Computed values

## Ca4PBiBrCl (P2/m)
MS-B86bl results
volume: 31.2 Å³/atom

## intermetallic BaCu₃ (R-3m)
vdW-DF-cx results
density of states within about 0.2 eV of the Fermi level: 0.454 states/eV per atom

## intermetallic Zr₂Pd (C2/m)
DFT (r2SCAN) results
formation energy: -0.50 eV/atom

## CaFeCoSi₂ (calcium iron cobalt silicide) (I-4m2)
hybrid DFT (HSE06) results
density of states within about 0.4 eV of the Fermi level: 0.342 states/eV per atom
energy of mixing from CaFe2Si2 and CaCo2Si2 in the I4/mmm structure: 177.1 meV/atom

## Al₃Ga₅Se₇Te (P3m1), biaxially strained by -2.25% in the (0001) plane, cell otherwise fixed
r²SCAN+D3(BJ) results
computed smallest direct gap: 1.079 eV

## In₃AuP₄ (indium gold phosphide) (I-42m)
hybrid DFT (HSE06) results
volume: 24.6 Å³/atom

## SnSi₃ (tin silicide) (Cm), biaxially strained by -1.5% in the (001) plane
hybrid DFT (HSE06) results
volume: 22.8 Å³/atom

## platinum disulphide (Fd-3m)
DFT (PBEsol) results
computed smallest direct gap: 1.339 eV

## Ti₂W₂C₃ (titanium tungsten carbide) (Imm2)
DFT (r2SCAN) results
lattice constant a: 4.273 Å
lattice constant b: 4.311 Å
lattice constant c: 8.614 Å
density: 10.45 g/cm³
mean distance to the nearest neighbour: 2.095 Å

## intermetallic HfPtCuZn (F-43m), cell parameters taken from TaPtCuZn
DFT (r2SCAN) results
mean distance to the nearest neighbour: 2.670 Å
mean distance from the Hf site to its 8 nearest neighbours: 2.670 Å

## NaCl-type indium monophosphide, biaxially strained by -1% in the (110) plane
vdW-DF-C09 results
density of states within about 0.2 eV of the Fermi level: 0.549 states/eV per atom
mean Fermi velocity: 7.402 10⁵ m/s
energy relative to the unstrained cell: 2.038 meV/atom
mean in-plane stress, positive in tension: -1.567 GPa

## Cs2SnBrCl3I2 (Fmm2), +2% biaxial strain in the (100) plane
AM05 results
computed smallest direct gap: 1.121 eV